formula & symmetry & method & remark & result \\
\hline
Li2AgBiI6 & R3 & r²SCAN & - & hole effective mass m_h* harmonically averaged over directions 1.835 m₀ \\
BeCdSi2P4 & I-4 & PBEsol & - & hole effective mass m_h* harmonically averaged over directions 0.304 m₀; shear modulus (VRH average) 52.13 GPa; VRH-averaged elastic modulus E 130.9 GPa; C11 137.9 GPa; C12 62.51 GPa \\
BeCd5S4Se2 & Cm & PBEsol & - & hole effective mass m_h* harmonically averaged over directions 0.337 m₀; shear modulus (VRH average) 18.99 GPa; VRH-averaged elastic modulus E 51.53 GPa; Hill-averaged Poisson ratio 0.357; longitudinal acoustic velocity (polycrystalline average) 4.136 km/s \\
LiLaNCl & R3m & r²SCAN & doubtful & hole effective mass m_h* harmonically averaged over directions 1.241 m₀ \\
PbCdSe2 & Pmc21 & MGGAC & - & hole effective mass m_h* harmonically averaged over directions 0.664 m₀ \\
NiC2N2SeS & Cm & LDA+U & - & hole effective mass m_h* harmonically averaged over directions 0.682 m₀; maximum site-projected spin moment 1.526 μ_B; alloy formation enthalpy from the C2/m parent compounds NiC2N2S2 and NiC2N2Se2 2.698 meV/atom \\
InAl3As2Sb2 & R3m & PBEsol & - & hole effective mass m_h* harmonically averaged over directions 0.139 m₀; shear modulus (VRH average) 30.09 GPa; VRH-averaged elastic modulus E 76.86 GPa; C11 102.9 GPa; C12 37.01 GPa \\
Rb2CaThO4 & P2/m & PBEsol & - & hole effective mass m_h* harmonically averaged over directions 1.345 m₀; shear modulus (VRH average) 39.24 GPa; VRH-averaged elastic modulus E 99.59 GPa; Hill-averaged Poisson ratio 0.269; longitudinal acoustic velocity (polycrystalline average) 4.616 km/s \\
Hg2Zn3S2Se3 & R3m & r2SCAN+rVV10 & - & hole effective mass m_h* harmonically averaged over directions 0.208 m₀ \\
Pb2ScNbO6 & R-3 & r²SCAN & - & hole effective mass m_h* harmonically averaged over directions 0.669 m₀ \\
K2PtS2 & Immm & mBJ & doubtful & hole effective mass m_h* harmonically averaged over directions 1.957 m₀ \\
Ti2Si3C5 & P3m1 & r2SCAN-L & doubtful & hole effective mass m_h* harmonically averaged over directions 2.070 m₀ \\